Calculated properties

the gas-phase dissociative ionization e⁻ + GaH3(NMe3) → GaH3 + NMe3⁺ + 2 e⁻ by PBE0-D3(BJ)//ωB97X-D3(BJ) (remark: not checked against measurements) => Eth (thermochemical, 0 K) 8.61 eV
individual Pt adatom on the (111) face of platinum by RPBE (remark: the same calculation in r2SCAN+rVV10 missed its lab check on metal adatoms) => atomic adsorption energy with respect to the isolated atom (negative means binding) -3.876 eV
amorphous In-Ga-Zn-O (In:Ga:Zn = 4:1:1), O atom (bonded to 1 In, 1 Ga and 1 Zn; 1.88 Å from the defect) at interstitial H (charge -1; as a hydroxyl; nearest metals Zn at 2.2 Å, In at 2.4 Å, In at 2.6 Å, Ga at 2.7 Å and Zn at 3.2 Å) by r2SCAN (remark: not checked against measurements; a learned potential made the glass; the structure isn't a minimum in HSE06; metals trap two of the electrons, and in HSE06 such forms are almost never as stable as charge +1; includes a lasting rearrangement of the glass; without the cell's charged background, about 0.2 eV higher per unit of positive charge; with the core hole its sign may differ) => O 1s BE shift (initial state only) vs. mean O BE of the defect-free film 0.13 eV, initial-state ΔBE(O 1s) vs. the same atom without the defect 0.14 eV
gaseous Si(OH)2(OEt), name: ethoxodihydroxosilicon by r2SCAN-D4//ωB97X-D3(BJ) (remark: not checked against measurements) => ionization energy without geometry relaxation 7.89 eV, adiabatic ionization energy (AIE) 6.49 eV, vertical EA 0.43 eV, adiabatic electron affinity (AEA) 1.16 eV, VDE of the anion 2.13 eV
gas-phase bond fission of MoSCl₃ yielding MoSCl₂ + Cl by ωB97M-V//ωB97X-D3(BJ) (remark: not checked against measurements) => BDE at 0 K 3.28 eV
α-Al₂O₃ (0001) (hydroxylated, bridging OH: 15.3 nm⁻²), intact adsorbed ZnMe2, surface concentration Γ = 0.73 nm⁻² by r2SCAN on r2SCAN+rVV10 geometries => adsorbate-induced vacuum level shift relative to the adsorbate-free surface 0.50 eV
amorphous In-Ga-Zn-O (In:Ga:Zn = 4:2:3), O atom (bonded to 2 In and 2 Zn; 3.28 Å from the defect) at an O vacancy (charge +2; the missing O was bonded to 1 Ga and 2 Zn; nearest metals Zn at 2.0 Å, Ga at 2.1 Å, Zn at 2.3 Å, In at 3.5 Å and Ga at 3.6 Å) by r2SCAN (remark: such values missed their lab check; a learned potential made the glass) => nuclear quadrupole coupling constant C_Q of ¹⁷O -1.90 MHz, electric field gradient asymmetry parameter 0.64
pseudomorphic Re on clean MgO(100) by r2SCAN+rVV10 => equi-biaxial in-plane strain referenced to volume-matched bcc (100) (positive = tensile) -3.7 %
clean TiN(100), reaction SiMe2(NMe2)2 → C6H17N2Si* + H* (by C-H scission, on the surface's metal atoms; SiMe2(NMe2)2 = bis(dimethylamino)dimethylsilane), surface cell area 1.16 nm² by r2SCAN+rVV10 => QTAIM charge of the reacting Ti atom at the transition state 1.83 e, QTAIM charge of the reacting C atom at the transition state -1.06 e, QTAIM charge of the reacting H atom at the transition state -0.22 e
the gas-phase dissociative ionization e⁻ + CF3NF2 → CF3 + NF2⁺ + 2 e⁻, parent molecule: pentafluoromethylamine by r2SCAN-D4//ωB97X-D3(BJ) => Eth (thermochemical, 0 K) 14.06 eV
AlCpCl2 adsorbed on Al/Ir-terminated IrAl(110) by r2SCAN+rVV10//rev-vdW-DF2 (remark: the same calculation in rev-vdW-DF2 missed its lab check on binding energies) => G_ads (harmonic), 10 Pa, 200 °C -2.06 eV, G_ads (harmonic), 10 Pa, 300 °C -1.75 eV, G_ads (harmonic), 10 Pa, 400 °C -1.44 eV
Si₀.₅Ge₀.₅(100)-(2×1) with one Cl per dimer atom, after F substitution of 0.8 Cl per nm², 1.23 nm² supercell by r2SCAN+rVV10 (remark: one random arrangement of the alloy) => q_Si from Bader analysis before modification, averaged over surface Si that will bond to 1 added F 0.94 e, mean Bader charge of surface Si bonded to 1 added F, after modification 1.09 e, average intact back-bond distance to Ge and Si prior to modification, for surface Si subsequently coordinated by 1 added F 2.398 Å, mean back-bond length after the modification step for surface silicon bearing 1 added F (intact bonds to germanium and silicon only) 2.398 Å
amorphous HfO2 with 6.7 OH per nm², reaction C3H7Cl2Si* + H* → C3H8 + Cl2Si* at a full inhibitor layer of trichloro(propyl)silane (bound by Si(nPr)Cl3 + H* → SiC3H7Cl2* + HCl; 2.5 per nm²), 1.19 nm² cell by transition-state theory on ωB97M-V//r2SCAN+rVV10 (remark: r2SCAN+rVV10 missed its lab check on layers' densities and losses; a lower path may exist; one patch of a glass that a learned potential made; the loss may only thin the layer; with estimated vibrations) => log10 of the net rate per site in s⁻¹ at 150 °C, ignoring competing reactions -16.4, log10 of the net rate per site in s⁻¹ at 250 °C, ignoring competing reactions -10.9, log10 of the net rate per site in s⁻¹ at 350 °C, ignoring competing reactions -7.1, log10 of the net rate per site in s⁻¹ at 450 °C, ignoring competing reactions -4.4
gaseous SiCl(OMe)3, name: chlorotrimethoxysilane by ωB97M-V//ωB97X-D3(BJ) (remark: not checked against measurements) => ionization energy without geometry relaxation 10.85 eV, adiabatic ionization energy (AIE) 9.96 eV
iPrOH adsorbed on bare NiAl(110), adsorbed without dissociation, 1.08/nm² by r2SCAN+rVV10 (remark: this method missed its lab check) => ΔE_ads (negative means binding) -0.94 eV
low-density amorphous InGaZnO₄ (5.24 g/cm³), In atom (bonded to 5 O; 2.74 Å from the defect) at interstitial H (charge +1; as a hydroxyl; nearest metals Zn at 2.5 Å, In at 2.7 Å, Ga at 3.2 Å, Ga at 3.4 Å and Zn at 3.5 Å) by r2SCAN (remark: such values missed their lab check, which had only other elements; a learned potential made the glass) => ¹¹⁵In NMR quadrupolar coupling parameter C_Q 296 MHz, electric field gradient asymmetry parameter 0.50
aluminium nitride, substitutional ruthenium on the aluminum site (Ru_Al) by r2SCAN with HSE06 band edges (remark: less sure for a partly filled d or f shell; the host's gap may be too narrow) => ε(+2/+1) − Ev 1.08 eV, Ec − ε(+2/+1) 4.51 eV, ε(+1/0) − Ev 2.93 eV, Ec − ε(+1/0) 2.66 eV, ε(0/-1) − Ev 3.66 eV, Ec − ε(0/-1) 1.94 eV
an N vacancy near the interface of Si3N4 on the polar faces of Al0.25Ga0.75N, 1.4 Å into the Al0.25Ga0.75N from interface 1, the metal face, (0001), of Al0.25Ga0.75N against Si3N4, total charge +2, reaction: H in the N vacancy → the vacancy + H on a nearby anion by r2SCAN + harmonic transition-state theory (remark: one path at one site in one model; the products have a lower arrangement; only H's modes are counted; no tunnelling; not checked against measurements) => reverse H/D kinetic isotope effect at 125 °C 4.1, reverse H/D kinetic isotope effect at 400 °C 2.5
neutral N atom interacting with a neutral Cu atom in vacuum, lowest potential curve found, separated-atom asymptote set to zero by scalar-relativistic r2SCAN (remark: not checked against measurements) => two-body interaction energy at 0.9 Å separation 39.88 eV, two-body interaction energy at 1 Å separation 23.11 eV, two-body interaction energy at 1.1 Å separation 12.53 eV, two-body interaction energy at 1.2 Å separation 5.953 eV, two-body interaction energy at 1.3 Å separation 1.989 eV, two-body interaction energy at 1.4 Å separation -0.299 eV
(Be, Zr)-codoped w-GaN with Be on 8.33% and Zr on 8.33% of cation sites, zero stress, one Ga₄₀Be₄Zr₄N₄₈ special quasirandom structure (SQS), single-domain by PBEsol (remark: not checked against measurements) => piezoelectric coefficient e33 1.01 C/m², piezoelectric coefficient e31 -0.44 C/m², piezoelectric coefficient e15 -0.28 C/m², e31,f -0.77 C/m²
the reaction CH3CC* + O* → CH2CC* + OH* on Mo(110) by RPBE//rev-vdW-DF2 (remark: not checked against measurements) => energy of reaction with all species adsorbed separately 1.38 eV
MgO (Fm-3m), interstitial As, in the lowest form on its migration path by r2SCAN (remark: not checked against measurements) => relaxation volume (charge state +3, electron reservoir at the VBM) 33.9 Å3, relaxation volume in charge state +3 with the Fermi level at the conduction band minimum 63.3 Å3
amorphous In-Ga oxide (In:Ga = 3:1), In atom (bonded to 6 O; 2.99 Å from the defect) at an O vacancy holding two H (charge 0; as two H on metals; the missing O was bonded to 3 In; nearest metals In at 1.9 Å, In at 2.1 Å, In at 2.1 Å, In at 3.7 Å and In at 3.7 Å) by HSE06 on r2SCAN geometries (remark: such values missed their lab check, which had only other elements; a learned potential made the glass) => ¹¹⁵In NMR quadrupolar coupling parameter C_Q 193 MHz
interstitial P atom beneath the Ru(0001) surface, areal phosphorus concentration 1.7 nm⁻², lowest-energy configuration with the atom 2.15–4.3 Å below the surface by rev-vdW-DF2 => maximal displacement magnitude among host atoms 0.56 Å, host strain energy E_strain 4.08 eV